Simulation summary

S on O's site next to Zr on Si's site in α-quartz SiO2 (P3221) (charge 0, atom: S with 1 Si at 2.05 Å and 1 Zr at 2.40 Å, part of the defect) was studied in HSE06 ΔSCF on r2SCAN geometries (remark: such values missed their lab check, which had only other elements), where its S 2p core-level shift with respect to S_O in the 0 charge state equals -0.63 eV.
Within PBEsol ΔSCF on r2SCAN geometries, Cl on S's site in 2H-MoS2 (P63/mmc) (2H polytype, at the measured lattice, charge +1, atom: S with 3 Mo at 2.40 Å, 3.1 Å from the defect) (remark: such values missed their lab check, which had only other elements) is found to have a S 2p core-level shift (CLS) referenced to the ideal bulk crystal of 0.45 eV.